1. Y3NiIn5 (space group P-62m): HSE06 theoretical band gap 0.00 eV
2. tetragonal HfTe<sub>4</sub>(110) slab (space group #124), 18.4 Å slab: HSE06 theoretical band gap 0.00 eV
3. monoclinic FeSbSe(010) slab (space group #14), 9.0 Å slab: PBEsol E<sub>surf</sub> 1.15 J m-2
4. rhombohedral SrIrNiZn (space group #160): HSE06 (remark: doubtful: it includes the strain energy of another functional's geometry) formation energy from the elements -0.20 eV atom⁻¹
5. cubic CrIrGa<sub>2</sub>(110) slab (space group #225), 6.4 Å slab: HSE06 magnetic moment per atom 0.97 μ_B/atom
6. alpha-TeO2 (space group P41212), H substituting for O, 1 in 16: r²SCAN+D3(BJ) total magnetization of the cell 1 Bohr magnetons, maximum site-projected spin moment 0.128 Bohr magnetons
7. orthorhombic IrRhGe<sub>4</sub> (space group #70), As<sub>Ge</sub> defect, on 1 of 16 sublattice sites: r2SCAN density of states within about 0.4 eV of the Fermi energy 0.344 states/eV per atom
8. Ca4PbTe5 (space group I4/mmm), (100) surface, 6.7 Å film: r2SCAN IP 4.17 eV
9. orthorhombic BaZn<sub>2</sub>Si<sub>2</sub>O<sub>7</sub> (space group #63): PBEsol theoretical band gap 3.42 eV
10. tetragonal Hg<sub>2</sub>STe (space group #115), Cl<sub>Te</sub> defect, on 1 of 8 sublattice sites: PBEsol substitution energy E<sub>sub</sub> -0.42 eV
11. cubic Li<sub>2</sub>PtH<sub>6</sub> (lithium hexahydridoplatinate(IV)) (space group #225): HSE06 theoretical minimum direct band gap 5.643 eV
12. monoclinic Ir<sub>2</sub>Cu<sub>3</sub>Al<sub>5</sub> (space group #12): HSE06 density of states within about 0.4 eV of the Fermi energy 0.253 states/eV per atom
13. MgRh4In3 (space group I4/mmm), neutral Mg-on-In antisite (site 1 of 2), 32-atom cell: r²SCAN+SOC density of states within about 0.4 eV of the Fermi energy 0.253 states/eV per atom
14. Cu3Au-type Pt<sub>3</sub>In: HSE06 density of states within about 0.4 eV of the Fermi energy 0.572 states/eV per atom
15. tetragonal LaRhPF (space group #129): r2SCAN a-axis lattice constant 3.924 Å, length of lattice vector c 8.769 Å, volumetric mass density 7.177 g/cm³, mean nearest-neighbour distance 2.477 Å, shortest interatomic distance 2.383 Å
16. Zr4InTe8 (space group R-3m), neutral C interstitial, 26-atom cell: r2SCAN max. displacement of host atoms 0.980 Å
17. tetragonal Nb<sub>5</sub>W<sub>4</sub>Mo(110) slab (space group #123), 9.1 Å slab: HSE06 (remark: doubtful) density of states within about 0.2 eV of the Fermi energy 0.588 states/eV per atom
18. monoclinic TiSn<sub>3</sub>S<sub>2</sub>Se<sub>6</sub> (space group #8), 2D form, 2-layer: r²SCAN+D3(BJ) (remark: doubtful) electron affinity 5.89 eV
19. CuAl2-type AgIn<sub>2</sub>, Fe<sub>Ag</sub> defect, on 1 of 8 sublattice sites: PET-OMat-S (machine-learned potential) substitution energy E<sub>sub</sub> 0.83 eV
20. tetragonal Pd<sub>4</sub>Au<sub>5</sub> (space group #139): r2SCAN density of states within about 0.2 eV of the Fermi energy 0.466 states/eV per atom
21. hexagonal Sr<sub>3</sub>Cu<sub>2</sub>AgZn<sub>3</sub> (space group #190): LDA (remark: doubtful: it includes the strain energy of another functional's geometry) alloy formation enthalpy from the P-62m parent compounds SrAgZn and SrCuZn 2.983 meV/atom
22. hexagonal La<sub>2</sub>Cu<sub>2</sub>GeSn (space group #187): r²SCAN+SOC (remark: doubtful: it includes the strain energy of another functional's geometry) formation energy from the elements -0.69 eV atom⁻¹
23. Fe6CoPd3Ni2 (space group P4mm): PET-OMat-S (machine-learned potential) elastic tensor component C<sub>44</sub> 100.2 GPa, Poisson's ratio ν<sub>H</sub> in the Hill approximation 0.234
24. Ge8S3Se5 (space group Pm), As substituting for S (site 2 of 3), 1 in 6: HSE06 theoretical largest eigenvalue gap in the neighborhood of the Fermi level 0.728 eV, theoretical ε(lowest unoccupied) − ε(highest occupied) 0.000 eV
25. 3R β-CuCNS (space group #160), Se<sub>C</sub> defect, 12.5% Se doping: r2SCAN a-axis lattice constant 3.820 Å, length of lattice vector c 16.43 Å, d<sub>avg</sub> (doped site to nearest atom) 1.668 Å, relative change in mean atomic volume 1.410 %
26. rhombohedral Ti<sub>2</sub>WTa<sub>2</sub>C<sub>5</sub> (space group #160), Ti<sub>W</sub><sup>0</sup> defect, 40-atom simulation cell, with respect to the elemental phases: HSE06 (remark: doubtful: it includes the strain energy of another functional's geometry) formation energy -3.03 eV
27. rhombohedral Tl<sub>2</sub>ZrBr<sub>6</sub> (space group #148): LDA average electron effective mass 1.42 mₑ
28. hexagonal ScCo<sub>6</sub>Ge<sub>6</sub>(10-11) slab (space group #191), 7.5 Å slab: LDA (remark: doubtful: it includes the strain energy of another functional's geometry) E<sub>surf</sub> 1.96 J m-2
29. triclinic ZnMnSiO<sub>5</sub> (space group #2), Ta<sub>Mn</sub> defect (site 1 of 2), on 1 of 4 sublattice sites: r2SCAN (remark: not the ground state) total magnetization of the cell 10 Bohr magnetons, maximum site-projected spin moment 3.075 Bohr magnetons
30. cubic GdNi<sub>2</sub> (space group #227), Lu<sub>Gd</sub> defect, on 1 of 8 sublattice sites: HSE06 density of states within about 0.4 eV of the Fermi energy 0.448 states/eV per atom, spin polarisation near the Fermi level 43.70 %, total magnetization of the cell 48.9 Bohr magnetons, maximum site-projected spin moment 7.434 Bohr magnetons
31. monoclinic Ga<sub>2</sub>Te<sub>5</sub> (digallium pentatelluride) (space group #12): LDA mean atomic volume 29.3 A^3/atom
32. monoclinic BiIn<sub>3</sub>Se<sub>6</sub> (space group #11): PBEsol transverse sound velocity v<sub>t</sub> of the polycrystalline aggregate 1.516 km s⁻¹, Debye temperature Θ<sub>D</sub> from the average sound velocity 168.1 K